[rev-vdW-DF2] solid In2(C4H7O3)2(Me)4 (C4H7O3 has SMILES COC(=O)C(C)[O-]), molecular crystal, space group P21: mean In-O bond length = 2.234 Å, mean In-C bond length = 2.162 Å, shortest intermolecular O-H contact = 2.43 Å, shortest intermolecular C-H contact = 2.73 Å, shortest intermolecular H-H contact = 2.21 Å, shortest intermolecular In-C contact = 4.00 Å